Calculated properties

Rb2TiH5 (P4/mmm) | DFT (PBEsol) | density of states within about 0.2 eV of the Fermi level 0.372 states/eV per atom | spin polarisation near the Fermi level 97.02 % | largest spin moment on one atom 0.648 μB
Ti₂GaN MAX phase, uniaxially strained by +1.6% along [11̄00], zero transverse strain | HSE06 hybrid DFT | density of states within about 0.2 eV of the Fermi level 0.328 states/eV per atom | energy relative to the unstrained cell 3.217 meV/atom | uniaxial stress, positive in tension 4.968 GPa
orthorhombic SrCuO₂ (No. 63), under an applied pressure of 15 GPa | WC | density of states within about 0.2 eV of the Fermi level 0.163 states/eV per atom
hexagonal YCoGe (No. 194), cell parameters taken from UCoGe | PBEsol+SOC | density of states within about 0.2 eV of the Fermi level 0.629 states/eV per atom | largest spin moment on one atom 0.000 μB
CdSnSTe (I-4m2) | HSE06 hybrid DFT | density of states within about 0.2 eV of the Fermi level 0.132 states/eV per atom
tetragonal Ru₄CuAl₅ (No. 123), uniaxially strained by +3% along [100], zero transverse strain | TASK | density of states within about 0.2 eV of the Fermi level 0.537 states/eV per atom
PbGeAs2 (I-42d), on the lattice of CdGeAs2 | r2SCAN meta-GGA | density of states within about 0.2 eV of the Fermi level 0.338 states/eV per atom
rhombohedral PbP (No. 166) | WC | density of states within about 0.2 eV of the Fermi level 0.262 states/eV per atom | mean Fermi velocity 6.831 10⁵ m/s
orthorhombic SbAlPAs (No. 25) | DFT-LDA | density of states within about 0.2 eV of the Fermi level 0.250 states/eV per atom
1T-TiSeS (P3m1) | SCAN+rVV10 | density of states within about 0.2 eV of the Fermi level 0.168 states/eV per atom | mean Fermi velocity 2.803 10⁵ m/s
trigonal Si₂Te₃ (No. 162), [11̄00]–[112̄0] shear strain: +2.25% | r²SCAN+rVV10 | density of states within about 0.2 eV of the Fermi level 0.348 states/eV per atom | energy relative to the unstrained cell 1.242 meV/atom | shear stress 0.610 GPa
Cu2ZnSnSe2Te2 (C2) | SG4 | density of states within about 0.2 eV of the Fermi level 0.077 states/eV per atom